Simulation summary

NaC3 in #164
functional: r2SCAN meta-GGA
net magnetic moment μ: 0.00 μB per atom

LiOCN in #160
functional: r2SCAN+D4
net magnetic moment μ: 0.00 μB per atom

BaAuH3 in #221
functional: r2SCAN meta-GGA
net magnetic moment μ: 0.00 μB per atom

LiZr2Pt3As3 in #44
functional: r2SCAN+rVV10
net magnetic moment μ: 0.00 μB per atom

Ba(N3)Cl in #11
functional: r2SCAN+rVV10
net magnetic moment μ: 0.00 μB per atom

Cs6PdAu4H18 in #129
functional: r2SCAN+rVV10
net magnetic moment μ: 0.00 μB per atom

ScNbB4 in #191
functional: r2SCAN meta-GGA
net magnetic moment μ: 0.00 μB per atom

Sr2NiCu in #194
functional: r2SCAN meta-GGA
net magnetic moment μ: 0.00 μB per atom

Cs2CaPbH6 in #123
functional: r2SCAN meta-GGA
net magnetic moment μ: 0.00 μB per atom

Bi2O2S in Pnnm
functional: r2SCAN+rVV10
net magnetic moment μ: 0.00 μB per atom

LaSBr in #189
functional: r2SCAN meta-GGA
net magnetic moment μ: 0.00 μB per atom

YInSe2 in #166
functional: rev-vdW-DF2
net magnetic moment μ: 0.00 μB per atom

Ba2AgF7 in #12
functional: r2SCAN meta-GGA
net magnetic moment μ: 0.00 μB per atom

HoLuO3 in #62
functional: r2SCAN meta-GGA
remark: 4f moments left out
net magnetic moment μ: 0.00 μB per atom

Th2Sn2N2S3 in #166
functional: HSE06 hybrid DFT
net magnetic moment μ: 0.00 μB per atom

LiBaAuSbAs in #129
functional: r2SCAN meta-GGA
net magnetic moment μ: 0.00 μB per atom

Li6Ba in #123
functional: r2SCAN meta-GGA
net magnetic moment μ: 0.00 μB per atom

Ba2GeSb4S10 in P42/mbc
functional: r2SCAN+rVV10
net magnetic moment μ: 0.00 μB per atom

MgBe4S5 in #4
functional: r2SCAN meta-GGA
net magnetic moment μ: 0.00 μB per atom

LiNiAs in R-3m
functional: r2SCAN meta-GGA
net magnetic moment μ: 0.00 μB per atom

VIrGe in Pnma
functional: r2SCAN meta-GGA
net magnetic moment μ: 0.00 μB per atom

VSbO4 in #9
functional: r2SCAN meta-GGA
net magnetic moment μ: 0.00 μB per atom

LiCuIn2S4 in #82
functional: r2SCAN meta-GGA
net magnetic moment μ: 0.00 μB per atom

Nb3Re3Si2B in #174
functional: r2SCAN meta-GGA
net magnetic moment μ: 0.00 μB per atom